Q: What does r2SCAN+rVV10 give for a randomly mixed alloy of InxGa1−xSe (x = 0.25) (P63/mmc)?
A: The mixing enthalpy is 10.9 meV/atom, the interaction parameter of mixing Ω_mix is 0.117 eV per shared site, the density is 5.14 g cm⁻³ and the relative excess volume V^E/V_Vegard is 0.2 %.

Task: estimate the r2SCAN+U result for a randomly mixed alloy of Ba5V1.25Cr3.75O14 (C2/m) (remark: The cell didn't keep the structure that is given, since the atoms of one kind of site moved 0.09 Å together, so its values are those of a distorted form).
Answer: mixing enthalpy -26.6 meV/atom, interaction parameter of mixing Ω_mix -0.680 eV per shared site, density 5.65 g cm⁻³ and relative excess volume V^E/V_Vegard 0.3 %

Task: estimate the r²SCAN result for a randomly mixed alloy of YxLa1−xOF (x = 0.5) (P4/nmm).
Answer: mixing enthalpy 21.9 meV/atom, interaction parameter of mixing Ω_mix 0.262 eV per shared site, density 5.58 g cm⁻³ and relative excess volume V^E/V_Vegard 0.4 %

Task: estimate the r²SCAN result for a randomly mixed alloy of LaYxIn1−xO3 (x = 0.5) (Pnma).
Answer: mixing enthalpy 4.8 meV/atom, interaction parameter of mixing Ω_mix 0.096 eV per shared site, density 6.54 g cm⁻³ and relative excess volume V^E/V_Vegard 0.0 %